Calculated properties

With DFT-r2SCAN, we obtain for a (110)-oriented YSc2In2N5 surface in I4/mmm, #139 (thickness t = 4.6 Å) an ionization energy of 3.7 eV.

Calculations on PdWP2 in P63/mmc, #194 with DFT-PBEsol yield a bulk elastic modulus of 201 GPa.

Calculations on a (100)-oriented Fr2MgF4 surface in I4/mmm, #139 (thickness t = 10.5 Å) with DFT-r2SCAN yield an ionization energy of 6.0 eV.

Calculations on a (001)-oriented slab of MoCoGe (ca. 14 Å thick, in the ordered crystal's own setting, outermost Mo sites occupied by Zr) with DFT-r2SCAN (remark: doubtful: the cells may be in different spin or electronic states, so their differences needn't come from the stated change) yield a total magnetic moment per atom of 0.3 μ_B/atom.

With HSEsol, we obtain for neutral C_i in Hf5Nb3CN7 in Pm, #6 (32-site supercell) an average DOS within approximately ±0.4 eV of the Fermi level of 0.262 states/eV per atom.

With PET-MAD-S 1.6 (machine-learned potential), we obtain for a (11-20)-oriented Sc2In2S surface in R-3m, #166 (thickness t = 8.7 Å) a specific surface energy of 0.9 J m⁻².

With DFT-r2SCAN, we obtain for neutral In_As (site 1 of 4) in InGa5P2As4 in Cm, #8 (36-atom host supercell, chemical potentials taken from the elemental phases) (remark: doubtful) a defect formation energy of 2.4 eV.

With DFT-r2SCAN, we obtain for Re substituting for Zr (4-fold site) in Zr3GeO8 in I-42m (8.33% Re) a total spin moment m_s of the cell of 1 Bohr magnetons.

With DFT-HSE06, we obtain for a (11-20)-oriented slab of BaAlSnH (ca. 11 Å thick, in the ordered crystal's own setting, outermost H sites occupied by F) an E_vac − E_CBM of 3.2 eV.

With mBEEF, we obtain for the (110) surface of LaSc2Al3 in P4/mmm (7.3 Å film) an electron work function of 3.7 eV.

With optB88-vdW, we obtain for a (0001)-oriented AuAl surface in P63/mcm, #193 (thickness t = 9.5 Å) an electron work function of 4.9 eV.

With DFT-HSE06, we obtain for a (110)-oriented KHfO3 surface in C2/c, #15 (thickness t = 7.7 Å) (remark: doubtful: it includes the strain energy of another functional's geometry) a specific surface energy of 0.3 J m⁻².